DFT results

monoclinic Sn3TiS6Se2 (C2/m, no. 12), using the HfSn3S6Se2 cell parameters
functional: evGW0@r2SCAN
calculated E_g^dir: 1.283 eV

tetragonal GaTlLi2Te4 (I-4, no. 82), -2% uniaxial deformation along [001]
functional: r²SCAN
calculated E_g^dir: 1.372 eV

monoclinic AuAsS2 (Pm, no. 6), using the AuPS2 cell parameters
functional: HSE06+D3
calculated E_g^dir: 1.474 eV

tetragonal CuIr2Ru (P4/mmm, no. 123)
functional: HSEsol
calculated bandgap energy: 0.00 eV